## trigonal LiNb₂S₄ [P3̄m1]
r2SCAN meta-GGA results
net magnetization: 0.00 μB per atom

## Ag2ZnGeTe4 [I-42m]
r²SCAN+rVV10 results
net magnetization: 0.00 μB per atom

## triclinic KVCl₃ [P1̄]
r²SCAN+rVV10 results
average volume per atom: 24.1 Å3/atom

## monoclinic Cu₂F₅ [C2/c]
r²SCAN+rVV10 results
current spin polarization P (maximized over direction): 0.0 %
maximal altermagnetic spin-splitting energy: 0.00 eV
average altermagnetic spin splitting: 0.000 eV
energy of the lowest non-altermagnetic order relative to the lowest altermagnetic order: -102.7 meV per magnetic atom

## orthorhombic VOF [Pna2₁]
r2SCAN meta-GGA results
calculated smallest valence-to-conduction band separation at the same k-point: 0.21 eV

## (NS2)(AsF6) [C2/m]
r²SCAN+D4 results
E_f: -1.53 eV per atom
observed: (NS2)(AsF6) (phase not stated): formation enthalpy = -1413.8 kJ/mol, or -1.4653 eV/atom (298 K, fluorine reaction calorimetry)

## CrO [Cmcm]
r²SCAN+U results
E_f: -1.74 eV per atom

## orthorhombic K₂NaVO₄ [Ccc2]
HSE06 hybrid DFT results
calculated smallest valence-to-conduction band separation at the same k-point: 5.44 eV